Calculated properties

HSE06 predicts that Mo on C's site in 4H-SiC (space group P63mc) (on the 2b site with 4 Si neighbours at a mean 1.88 Å) (remark: less sure for a partly filled d or f shell; the host's gap may be too narrow) has an ε(3+/2+) − Ev of 0.43 eV, an Ec − ε(3+/2+) of 2.71 eV, an ε(2+/+) − Ev of 1.23 eV, an Ec − ε(2+/+) of 1.91 eV, an ε(+/0) − Ev of 1.69 eV and an Ec − ε(+/0) of 1.44 eV. DD-r2SCAN gives silver on the hafnium site (AgHf) in monoclinic hafnia (in its lowest form at each charge) (remark: not checked against measurements) an ε(2−/3−) − Ev of 3.47 eV, a dε(-2/-3)/dP, referenced to the VBM of 39 meV/GPa and a pressure derivative of the (-2/-3) level depth below the conduction-band minimum of -32 meV/GPa.